First-principles data

At the vdW-DF level, CrAu2 [Pnma] (remark: not the ground state) shows a density of electronic states g(E) within roughly 0.4 eV on either side of the Fermi level of 0.691 states/eV per atom, a spin polarization near the Fermi level of 41.61 % and a largest on-site spin moment of 3.672 Bohr magnetons.

At the hybrid DFT (HSE06) level, α-PbO (ε = +2% along [100], all other strain components zero) shows a conduction-band effective mass of 0.33 m₀.

According to WC, MnPtNi₂N [#123] (magnetic moments in a 120° spiral) has a density of electronic states g(E) within roughly 0.4 eV on either side of the Fermi level of 0.950 states/eV per atom, a largest on-site spin moment of 3.086 Bohr magnetons and a ΔE vs. the calculation with initially parallel spins of -47.96 meV per Mn atom.

At the r2SCANh level, MnLi2SiTe4 [I-42m] (on the lattice of MgLi2SiTe4) shows a magnetic moment of 0.62 μB per atom.